## a-SiO₂ with an OH site density of 4.1 sites/nm², reaction [C4H9O3P]H* + MoOCl4 → [C4H9O3P]MoOCl3* + HCl at a full inhibitor layer of butylphosphonic acid (bound by BuPO3H2 + OH* → PC4H10O3* + H2O; 3.4 per nm²), less one molecule per cell,, 1.45 nm² supercell, gas pressure 10 Pa
transition-state theory on rev-vdW-DF2//r²SCAN+rVV10 results
remark: not checked against measurements; from a constrained structure, not a true saddle; one patch of a glass that a learned potential made; the products lie above the transition state; the slab has a lower form; with estimated vibrations
Arrhenius activation energy of the reaction from the adsorbed state (400 °C): 1.25 eV
log10 of the rate constant of the reaction from the adsorbed state in s⁻¹ (400 °C): 3.8
log10 of the reaction probability per collision (400 °C): -6.7